Computed values

Task: estimate the HSE06 result for ordered Mg0.5Zn0.5Se (space group Cmmm) (1 + 1 superlattice).
Answer: average bond length from Zn to its 4 closest atoms 2.482 Å

Q: What does HSE06 give for HgZnS2 (space group Cm)?
A: The average bond length from Zn to its 4 closest atoms is 2.365 Å.